Simulation summary

HISS run on HfTeSe4, 2D sheet finished: valence band maximum below the vacuum level = 6.2 eV
hybrid DFT (HSE06) run on Lu2Ir2O7 [Fd-3m], neutral Lu-on-Ir antisite, 44-atom cell finished: D(E) averaged from about 0.4 eV below to about 0.4 eV above E_F = 0.263 states/eV per atom
SCAN+rVV10 run on Ta4Mo3 [C2/m], (100) slab, 10.1 Å film (remark: doubtful: it includes the strain energy of another functional's geometry) finished: specific surface energy = 3.3 J m-2
DFT-LDA run on HfTi3C3N [R3m], Pb substituting for Ti (site 2 of 3), 8.33% Pb finished: D(E) averaged from about 0.4 eV below to about 0.4 eV above E_F = 0.254 states/eV per atom
DFT (r2SCAN) run on TiCo3 [P63/mmc] (remark: doubtful) finished: D(E) averaged from about 0.4 eV below to about 0.4 eV above E_F = 0.815 states/eV per atom, spin polarization near E_F = -83.00 %, largest local magnetic moment (spin contribution) = 1.357 μB
r2SCAN+SOC run on VHf2TaC4 [R-3m], neutral V vacancy, 32-atom cell, from the pure elements (remark: doubtful: it includes the strain energy of another functional's geometry) finished: defect formation enthalpy ΔH_f = 6.6 eV
DFT (PBEsol) run on Ca2Pd3 [P4/mbm], (101) surface, 10.7 Å film finished: workfunction = 2.9 eV
DFT (r2SCAN) run on CuGePS [R3m], (11-20) surface, 7.5 Å film finished: mean NN distance = 2.238 Å, geometric slab thickness excluding atomic radii = 6.216 Å, shortest interatomic distance = 2.162 Å